With transition-state theory on r²SCAN+rVV10, we obtain for the reaction Ru(tmm)(CO)3 → Ru(tmm)(CO)2* + CO (Ru(tmm)(CO)3 = tricarbonyl(trimethylenemethane)ruthenium) at a full inhibitor layer of butyltrihydroxysilane (bound by Si(nBu)(OH)3 → SiC4H11O3* + H*; 2.8 per nm²), less one molecule per cell, on amorphous SiO2 with a methylated surface, used as a model of SiOCH, having 2.8 Si-CH3 and 1.4 OH per square nanometer (supercell area 1.45 nm², p_gas = 10 Pa) (remark: not checked against measurements; from a constrained structure, not a true saddle; one patch of a glass that a learned potential made; the slab may have a lower form; with estimated vibrations) a log10 of net reaction events per site per second at 150 °C, disregarding competing reactions of -16.9, a log10 of net reaction events per site per second at 250 °C, disregarding competing reactions of -13.8 and a log10 of net reaction events per site per second at 350 °C, disregarding competing reactions of -11.6.
Calculations on the reaction N-H* + HfCp(OMe)3 → N-Hf(C5H5)(OMe)2* + MeOH (HfCp(OMe)3 = (cyclopentadienyl)trimethoxohafnium) at a full inhibitor layer of acetic acid (bound by AcOH + NH2* → C2H3O2* + NH3; 4.3 per nm²) on amorphous Si3N4 with 4.3 NH2 and 4.3 NH per nm² (1.16 nm² cell, gas at 10 Pa) with transition-state theory on HSE06-D3(BJ)//r²SCAN+rVV10 (remark: not checked against measurements; its edge-sharing tetrahedra may be unusually reactive; one patch of a glass that a learned potential made; the slab has a lower form; with estimated vibrations) yield a log10 of net reaction events per site per second at 150 °C, disregarding competing reactions of -16.5, a log10 of net reaction events per site per second at 250 °C, disregarding competing reactions of -14.7 and a log10 of net reaction events per site per second at 350 °C, disregarding competing reactions of -13.5.
Calculations on the reaction Hf(MeCp)2Me(OMe) → Hf(MeCp)2(OMe)* + Me* (Hf(MeCp)2Me(OMe) = methoxo(methyl)bis(methylcyclopentadienyl)hafnium) at a full inhibitor layer of 3-hexyne (bound by hexyne → C6H9* + ½ H2; 3.4 per nm²) on W(110) (clean surface) (supercell area 1.48 nm², p_gas = 10 Pa) with transition-state theory on optB88-vdW//r²SCAN+rVV10 (remark: not checked against measurements; a product has no bond to the surface, and might desorb; with estimated vibrations) yield a log10 of net reaction events per site per second at 150 °C, disregarding competing reactions of -29.0, a log10 of net reaction events per site per second at 250 °C, disregarding competing reactions of -24.5 and a log10 of net reaction events per site per second at 350 °C, disregarding competing reactions of -21.4.
Calculations on the reaction C6H5O* + H* → phenol at a full inhibitor layer of phenol (bound by phenol + OH* → C6H5O* + H2O; 3.6 per nm²) on a-Al2O3 slab with 7.2 surface OH per nm² (slab cell with a surface area of 1.11 nm²) with transition-state theory on ωB97M-V//r²SCAN+rVV10 (remark: r2SCAN+rVV10 missed its lab check on layers' densities and losses; one patch of a glass that a learned potential made; the loss may only thin the layer; the slab has a lower form) yield a log10 of net reaction events per site per second at 150 °C, disregarding competing reactions of 3.7, a log10 of net reaction events per site per second at 250 °C, disregarding competing reactions of 6.5, a log10 of net reaction events per site per second at 350 °C, disregarding competing reactions of 8.1 and a log10 of net reaction events per site per second at 450 °C, disregarding competing reactions of 9.0.
With transition-state theory on r²SCAN+rVV10, we obtain for the reaction Si(nBu)(OH)3 → Si(nBu)(OH)2* + OH* (Si(nBu)(OH)3 = butyltrihydroxysilane) on bare Cu(111) (0.88 nm² cell, gas at 10 Pa) (remark: this method missed its lab check on sticking probabilities; crowded by its periodic images; the product can fall back, so it assumes a further step that takes 1 s; with estimated vibrations) a log10 of net reaction events per site per second at 150 °C, disregarding competing reactions of -10.6, a log10 of net reaction events per site per second at 250 °C, disregarding competing reactions of -11.4, a log10 of net reaction events per site per second at 350 °C, disregarding competing reactions of -12.0 and a log10 of net reaction events per site per second at 450 °C, disregarding competing reactions of -12.4.
Calculations on the reaction nPrCOOH → C4H7O2* + H* (by O-H scission; nPrCOOH = butanoic acid) on Ru(0001) (clean surface) (supercell area 1.01 nm², p_gas = 10 Pa) with transition-state theory on rev-vdW-DF2//r²SCAN+rVV10 (remark: this method missed its lab check on sticking probabilities; assumes that the H is carried off; with estimated vibrations) yield a log10 of net reaction events per site per second at 150 °C, disregarding competing reactions of 4.4, a log10 of net reaction events per site per second at 250 °C, disregarding competing reactions of 4.4, a log10 of net reaction events per site per second at 350 °C, disregarding competing reactions of 4.3 and a log10 of net reaction events per site per second at 450 °C, disregarding competing reactions of 4.3.
With transition-state theory on ωB97M-V//r²SCAN+rVV10, we obtain for the reaction O-[C6H11]* + HfCl4 → O-HfCl3* + [C6H11]Cl at a full inhibitor layer of 3-hexyne (bound by hexyne + H* → C6H11*; 2.5 per nm²), less one molecule per cell, on a-HfO2 slab with 6.7 surface OH per nm² (supercell area 1.19 nm², p_gas = 10 Pa) (remark: not checked against measurements; one patch of a glass that a learned potential made; with estimated vibrations) a log10 of net reaction events per site per second at 150 °C, disregarding competing reactions of -12.1, a log10 of net reaction events per site per second at 250 °C, disregarding competing reactions of -7.3 and a log10 of net reaction events per site per second at 350 °C, disregarding competing reactions of -4.0.
With transition-state theory on rev-vdW-DF2//r²SCAN+rVV10, we obtain for the reaction MoO2Br2 → MoO2Br* + Br* at a full inhibitor layer of bis(dimethylamino)dimethylsilane (bound by SiMe2(NMe2)2 → SiC4H12N* + C2H6N*; 1.1 per nm²), less one molecule per cell, on bare TiN(100) surface (supercell area 1.78 nm², p_gas = 10 Pa) (remark: not checked against measurements; its electronic state is in doubt; the product can fall back, so it assumes a further step that takes 1 s; with estimated vibrations) a log10 of net reaction events per site per second at 250 °C, disregarding competing reactions of -4.7, a log10 of net reaction events per site per second at 400 °C, disregarding competing reactions of -3.4 and a log10 of net reaction events per site per second at 550 °C, disregarding competing reactions of -2.6.